cubic Al2 Pt1 in Fm-3m, cubic, freestanding 1.88 nm (110) film, 9 atomic layers / PBEsol on rescaled r2SCAN geometries (remark: this method missed its lab check on elements' work functions) / work function 4.58 eV
initially unpassivated cubic TaN(100) with hydrogen adsorbed to an areal density of 10.4 atoms/nm², 0.77 nm² cell / RPBE//r2SCAN+rVV10 (remark: a rebuilt layer, which a real surface needn't reach; the slab may be too thin; the starting surface has a lower form) / work function 3.63 eV / change in work function from the unmodified surface 0.69 eV
hexagonal Co in P6_3/mmc, hexagonal, freestanding 1.19 nm (0001) film, 6 atomic layers, with 9.6 O atoms/nm² adsorbed in an ordered layer on the top face / GGA-PBEsol (remark: this method missed its lab check on elements' work functions) / work function (mean of the top and bottom faces) 5.56 eV
cubic Al1 Rh1 in Pm-3m, cubic, freestanding 5.05 nm (110) film, 24 atomic layers / r²SCAN (remark: this method missed its lab check on elements' work functions) / work function 4.94 eV
adlayer of atomic Si on Al/Cu-terminated θ-CuAl2(101), 1.41 nm² cell / rev-vdW-DF2 (remark: lies above a mixture of thinner and denser layers in rev-vdW-DF2) / work function (10.7 per nm²) 4.73 eV / mean Bader charge per adsorbate (10.7 per nm²) -0.49 e
Ag in Fm-3m, free-standing 1.19 nm thick (111) film, 5 atomic layers, with 6.9 O atoms/nm² adsorbed in an ordered layer on the top face / PBEsol on rescaled r2SCAN geometries (remark: this method missed its lab check on elements' work functions) / work function (mean of the top and bottom faces) 5.53 eV
cubic Ni in Fm-3m, cubic, freestanding 0.2 nm (111) film, 1 atomic layer / RPBE on rescaled PBEsol geometries (remark: this method missed its lab check on elements' work functions) / work function 5.14 eV
an adlayer of atomic F on Al-terminated NiAl(100), 1.0 nm² cell / rev-vdW-DF2 / work function (8.0 per nm²) 5.57 eV / mean Bader charge per adsorbate (8.0 per nm²) -0.91 e / work function (10.0 per nm²) 5.18 eV / mean Bader charge per adsorbate (10.0 per nm²) -0.93 e / work function (12.1 per nm²) 5.90 eV / mean Bader charge per adsorbate (12.1 per nm²) -0.91 e
clean Pd(111) surface after uptake of 3.8 F atoms/nm², 0.79 nm² cell / r2SCAN+rVV10 (remark: its electronic state is in doubt; r2SCAN+rVV10's magnetism here may be an artefact; this method missed its lab check on level shifts) / work function 6.19 eV / change in work function from the unmodified surface 0.93 eV
cubic Al1 Sc1 in Pm-3m, cubic, suspended 0.58 nm diameter [111]-oriented nanowire, 8 atoms per repeat, as Al4Sc4 / RPBE on rescaled r2SCAN geometries (remark: this method missed its lab check on elements' work functions; partly reconstructed from the ideal cut) / work function 2.98 eV
an adlayer of PF3 on Rh(100), 1.16 nm² cell / rev-vdW-DF2 / work function (6.0 per nm²) 5.96 eV / mean Bader charge per adsorbate (6.0 per nm²) 0.04 e / work function (6.9 per nm²) 5.82 eV / mean Bader charge per adsorbate (6.9 per nm²) 0.08 e
cubic Al2 Au1 in Fm-3m, cubic, freestanding 2.9 nm (100) film, 19 atomic layers, both faces Al-terminated / RPBE on rescaled r2SCAN geometries (remark: this method missed its lab check on elements' work functions) / work function 4.20 eV